Simulation summary

Task: estimate the r2SCAN meta-GGA result for Sc2RuIn (P4/mmm).
Answer: Fermi velocity 6.70 10⁵ m/s

Task: estimate the r2SCAN meta-GGA result for La4Pt2Au (Fdd2).
Answer: Fermi velocity 1.57 10⁵ m/s

Q: What does r2SCAN meta-GGA give for Y2TcRuSi2 (Pmn21)?
A: The Fermi velocity is 2.29 10⁵ m/s.

Task: estimate the r2SCAN meta-GGA result for L12 ZrRh3.
Answer: Fermi velocity 5.10 10⁵ m/s

Q: What does r2SCAN meta-GGA give for LiNbPd6 (P4/mmm)?
A: The Fermi velocity is 3.53 10⁵ m/s.

Q: What does r2SCAN meta-GGA give for Hf3Mo3SiAs2 (P-62m)?
A: The Fermi velocity is 2.80 10⁵ m/s.

Task: estimate the r2SCAN meta-GGA result for Ta6NbAl (I2_12_12_1).
Answer: Fermi velocity 2.07 10⁵ m/s

Q: What does r2SCAN meta-GGA give for D022 NbPd3 (I4/mmm)?
A: The Fermi velocity is 5.12 10⁵ m/s.

Task: estimate the r2SCAN meta-GGA result for Sc5Sn3 (P6_3/mcm).
Answer: Fermi velocity 1.94 10⁵ m/s

Q: What does r2SCAN meta-GGA give for TaNi4 (I4/m)?
A: The Fermi velocity is 1.78 10⁵ m/s.

Task: estimate the r2SCAN meta-GGA result for PaUCo2 (C2).
Answer: Fermi velocity 2.18 10⁵ m/s

Q: What does r2SCAN meta-GGA give for Zr2Rh (Fddd)?
A: The Fermi velocity is 2.11 10⁵ m/s.